First-principles data

Task: estimate the DFT (PBEsol) result for MgCdSSe in R3m, rhombohedral.
Answer: VRH shear modulus G 38.97 GPa, E_VRH 99.45 GPa, elastic modulus C11 127.9 GPa, elastic modulus C12 45.78 GPa and elastic modulus C13 48.86 GPa

Q: What does MACE-MPA-0 (machine-learned potential) give for CSi2 in I-4m2, tetragonal?
A: The VRH shear modulus G is 72.09 GPa, the E_VRH is 185.1 GPa, the elastic modulus C11 is 243.7 GPa, the elastic modulus C12 is 60.80 GPa, the elastic modulus C13 is 111.9 GPa and the elastic modulus C33 is 233.4 GPa.

Experimentally, Pt (Fm-3m) has a shear modulus of 61 GPa (fcc, commercial purity), a Young's modulus of 170 GPa (fcc), a C11 of 347 GPa (cubic, single crystal, 298 K), a C12 of 250.7 GPa (fcc, 298 K), a C44 of 76 GPa (fcc) and a Poisson's ratio of 0.377 (cast).
Q: What does EAM (force field) give for face-centered cubic platinum?
A: The VRH shear modulus G is 62.11 GPa, the E_VRH is 173.5 GPa, the elastic modulus C11 is 341.8 GPa, the elastic modulus C12 is 250.0 GPa, the elastic modulus C44 is 76.06 GPa and the Hill-averaged Poisson ratio is 0.397.

Q: What does DFT (PBEsol) give for SnHfO4 in P-42_1m, tetragonal?
A: The VRH shear modulus G is 93.87 GPa, the E_VRH is 244.4 GPa, the elastic modulus C11 is 253.2 GPa, the elastic modulus C12 is 177.6 GPa and the elastic modulus C13 is 151.8 GPa.